Calculated properties

Compound  Symmetry  System  Method  Result
Ti₃Pt₃GeSi₂  #189  +1% biaxial strain in the (0001) plane  r2SCAN  lattice parameter a 6.496 angstrom; lattice parameter c 3.776 angstrom; mass per unit volume 10.32 g/cm³; mean nearest-neighbour distance 2.517 angstrom; shortest Ge nearest-neighbour distance 2.581 angstrom; distance from germanium to the furthest atom in its first coordination sphere 2.699 angstrom
KScTi₂O₆  #25  -  r2SCAN  cell volume per atom 12.5 Å³/atom
ordered Mg₀.₅Cd₀.₅S  #166  -2.4% uniaxial strain along [11-20]  PBE  minimum optical phonon frequency ω_min at the Γ point (imaginary modes negative) 104.8 cm^-1; orientationally averaged electronic relative permittivity ε_r,∞ 6.878; zero-frequency electronic refractive index (directional average) 2.623
MnCoB₂  #31  -1.2% uniaxial strain along [001]  CHGNet 0.3.0 (machine-learned potential)  E_strain 0.390 meV per atom; axial stress under uniaxial loading (tensile positive) -1.385 GPa
BaPbZr₂O₆  #25  -  HSE06@PBE  calculated bandgap 4.94 eV
CdMn3Se4  P3m1  -  MACE-MPA-0 (machine-learned potential)  bulk elastic modulus 42 GPa
ordered W₀.₇₅Mo₀.₂₅Si₂  #12  at 2.5 GPa  PBEsol  lattice parameter a 12.35 angstrom; cell length b 3.191 angstrom; lattice parameter c 8.432 angstrom; mass per unit volume 9.110 g/cm³; mean nearest-neighbour distance 2.589 angstrom; shortest W nearest-neighbour distance 2.600 angstrom
CuNiCl4  Cmmm  -  revPBE  calculated bandgap 0.00 eV